Simulation summary

Ac1 Bi2 K1 Li2 [P-3m1, No. 164] by r2SCAN+rVV10 -> closest Li–Bi contact distance 2.84 angstrom, closest Ac–Bi contact distance 3.49 angstrom, closest K–Li contact distance 3.55 angstrom
NaCoPO4 [Pnma] by r2SCAN+U -> b-axis hole effective mass 4.2 m_e, mh* (∥ c) 5.0 m_e, mh* (∥ a) 22 m_e
BaMgCuSn2 [I-4m2] by DFT (r2SCAN) -> 5p orbital population per Sn atom (occupied states) 3.7, occupied Sn 5p band centre relative to EF -2.13 eV
Ag2 F8 Ga1 Na1 [C2/m, No. 12] by DFT (r2SCAN) -> me* along [101] 6.0 m_e, electron effective mass me* along the b direction 13 m_e, electron mass 3° off the [10−1] direction 40 m_e